First-principles data

Calculations on MgTaRuCu (P4$_{2}$/mmc) with PBEsol yield a density of states N(E) averaged over approximately E$_{F}$ ± 0.4 eV of 0.646 states/eV per atom and an E − E(F-43m ordering) of 6.848 meV per atom.

Calculations on TaMo$_{3}$Se$_{8}$ (Imm2) with GFN1-xTB (tight binding) (remark: doubtful: it relaxed to a cell whose proportions differ from the given one's by over 8%) yield a density of states N(E) averaged over approximately E$_{F}$ ± 0.4 eV of 0.392 states/eV per atom.

With r2SCAN, we obtain for SrPb2 (P21/m) (on the lattice of SrSb2) a density of states N(E) averaged over approximately E$_{F}$ ± 0.4 eV of 0.631 states/eV per atom.

Calculations on Hf$_{2}$Co$_{3}$Si (P6$_{3}$/mmc) with HSE06 yield a density of states N(E) averaged over approximately E$_{F}$ ± 0.4 eV of 0.453 states/eV per atom, an arithmetic mean of the Voigt and Reuss shear moduli of 94.15 GPa, a Hill-averaged Young's modulus of 245.0 GPa, an elastic stiffness constant C$_{11}$ of 384.4 GPa, an elastic stiffness constant C$_{12}$ of 81.83 GPa and an elastic stiffness constant C$_{13}$ of 130.4 GPa.

Calculations on Mg$_{6}$MnAs$_{2}$ (P-62c) with r2SCAN (remark: not the ground state) yield a density of states N(E) averaged over approximately E$_{F}$ ± 0.4 eV of 0.429 states/eV per atom, a DOS spin polarization near E$_{F}$ of -61.78 %, a largest atomic spin magnetic moment of 4.060 μ_B and an E$_{rel}$ (reference: P-62m ordering, 50% unlike pairs) of 58.38 meV per atom.

Calculations on HfMo$_{3}$W$_{2}$N$_{6}$ (P3m1) (on the lattice of HfMo3Cr2N6) with PBEsol yield a density of states N(E) averaged over approximately E$_{F}$ ± 0.4 eV of 0.348 states/eV per atom.

Calculations on C₁₂H₈Br₂AgN₄ (No. 2) (at the lattice parameters of C₁₂H₈Br₂CuN₄) with r2SCAN+D3(BJ) (remark: doubtful: a missing or small moment may come from starting with too little spin, or none) yield a density of states N(E) averaged over approximately E$_{F}$ ± 0.4 eV of 0.104 states/eV per atom.

Calculations on Nb5Si3 (I4/mcm) (at 12 GPa) with HSE06 yield a density of states N(E) averaged over approximately E$_{F}$ ± 0.4 eV of 0.311 states/eV per atom.

With r2SCAN+rVV10, we obtain for Cr2B (Fddd) (+1.5% uniaxial strain along [100]) (remark: doubtful: the average over energy may be far from the value at the Fermi level itself, and can even change the other way) a density of states N(E) averaged over approximately E$_{F}$ ± 0.4 eV of 0.758 states/eV per atom.

With r2SCAN+rVV10, we obtain for CaRhIn (Pnma) a density of states N(E) averaged over approximately E$_{F}$ ± 0.4 eV of 0.483 states/eV per atom.

With rVV10, we obtain for MoTaSeTe3 (P3m1) a density of states N(E) averaged over approximately E$_{F}$ ± 0.4 eV of 0.480 states/eV per atom, a DOS spin polarization near E$_{F}$ of -1.66 % and a largest atomic spin magnetic moment of 0.193 μ_B.

Calculations on HfNb$_{4}$Se$_{7}$Te$_{3}$ (P3m1) with rev-vdW-DF2 yield a density of states N(E) averaged over approximately E$_{F}$ ± 0.4 eV of 0.518 states/eV per atom.